First-principles data

| Formula | Case | Method | Remark | Initial-state chemical shift of the In 1s binding energy from its mean in the defect-free film [eV] | Defect-induced initial-state shift in the In 1s binding energy of the same atom [eV] |
|---|---|---|---|---|---|
| indium zinc oxide (amorphous, 5 In per 1 Zn) | In atom (with a share of the trapped electrons; neighbours O at 2.07, 2.15, 2.26, 2.33 and 2.37 Å; nearest metal In at 2.89 Å; 4.11 Å from the defect) at interstitial H (charge -1; as a hydroxyl; nearest metals In at 2.5 Å, In at 2.5 Å, In at 2.6 Å, In at 2.9 Å and In at 2.9 Å) | r2SCAN | not checked against measurements; a learned potential made the glass; the structure isn't a minimum in HSE06; it may ionize in a larger cell; metals trap two of the electrons, and in HSE06 such forms are almost never as stable as charge +1; includes a lasting rearrangement of the glass; without the cell's charged background, about 0.2 eV higher per unit of positive charge; with the core hole its sign may differ | 0.39 | 0.23 |
| indium gallium oxide (amorphous, 2 In per 1 Ga) | In atom (bonded to 5 O; 3.57 Å from the defect) at an O vacancy holding one H (charge +1; as H on metal; the missing O was bonded to 2 In and 1 Ga; nearest metals Ga at 2.0 Å, In at 2.1 Å, In at 2.2 Å, In at 3.4 Å and In at 3.6 Å) | r2SCAN | not checked against measurements; a learned potential made the glass; includes a lasting rearrangement of the glass; without the cell's charged background, about 0.2 eV higher per unit of positive charge; with the core hole its sign may differ | 0.11 | 0.07 |
| indium gallium oxide (amorphous, 1 In per 2 Ga) | In atom (bonded to 6 O; 2.97 Å from the defect) at an O vacancy holding one H (charge -1; as H on metal; the missing O was bonded to 3 Ga; nearest metals Ga at 2.0 Å, Ga at 2.0 Å, Ga at 2.6 Å, In at 3.2 Å and Ga at 3.3 Å) | r2SCAN | not checked against measurements; a learned potential made the glass; metals trap two of the electrons, and in HSE06 such forms are almost never as stable as charge +1; without the cell's charged background, about 0.2 eV higher per unit of positive charge; with the core hole its sign may differ | -0.17 | 0.05 |
| amorphous In-Zn oxide (In:Zn = 1:1) | In atom (bonded to 5 O; 2.96 Å from the defect) at an O vacancy with one H 2.0 Å away (charge -1; as H on metal; the missing O was bonded to 3 In and 1 Zn; the metals nearest to the vacant site are Zn at 1.5 Å, In at 2.0 Å, In at 2.3 Å, In at 2.8 Å and In at 3.0 Å) | r2SCAN | not checked against measurements; a learned potential made the glass; it may ionize in a larger cell; metals trap two of the electrons, and in HSE06 such forms are almost never as stable as charge +1; without the cell's charged background, about 0.2 eV higher per unit of positive charge; with the core hole its sign may differ | -0.18 | -0.05 |